DFT results

When LaN2 in No. 15 is calculated with DFT-r2SCAN, the shortest interatomic distance d_min is 1.292 Å.
When Pt4AuSn in No. 11 is calculated with DFT-r2SCAN, the shortest interatomic distance d_min is 2.764 Å.
We ran DFT-r2SCAN on Hg3SSe2 in Cc and found that its shortest interatomic distance d_min is 2.568 Å.
When TlFeSe2 in C2/m is calculated with DFT-PBEsol (remark: not the ground state; doubtful), the shortest interatomic distance d_min is 2.230 Å.
We ran DFT-PBEsol on the (110) face of HoNiBi in No. 216 (4.5 Å film) (remark: doubtful) and found that its shortest interatomic distance d_min is 2.484 Å.
When ordered Mg0.5Zn0.5S0.75Te0.25 in No. 8 is calculated with DFT-HSE06, the shortest interatomic distance d_min is 2.361 Å.
We ran DFT-r2SCAN on ordered Sn0.25Ge0.75Se0.75Te0.25 in No. 8 and found that its shortest interatomic distance d_min is 2.565 Å.
We ran DFT-HSE06 on ordered Mg0.5Zn0.5Se0.75Te0.25 in No. 8 and found that its shortest interatomic distance d_min is 2.470 Å.
When K2ThAu2Te4 in C2/m is calculated with DFT-HSE06, the shortest interatomic distance d_min is 2.697 Å.
We ran DFT-HSE06 on CaV2O6 in No. 15 and found that its shortest interatomic distance d_min is 1.620 Å.
We ran DFT-r2SCAN on Ga6PAs5 in No. 8 and found that its shortest interatomic distance d_min is 2.376 Å.
When ZrNbO4 in C2/m is calculated with DFT-r2SCAN, the shortest interatomic distance d_min is 1.896 Å.
When Cr2Hf2C3 in No. 12 is calculated with DFT-PBEsol, the shortest interatomic distance d_min is 1.930 Å.
When AgZn4 in C2/m is calculated with DFT-r2SCAN, the shortest interatomic distance d_min is 2.675 Å.
We ran DFT-r2SCAN on Hf2Co3Si4 in P21/c and found that its shortest interatomic distance d_min is 2.277 Å.
We ran DFT-r2SCAN on Pb4SnS5 in No. 12 and found that its shortest interatomic distance d_min is 2.928 Å.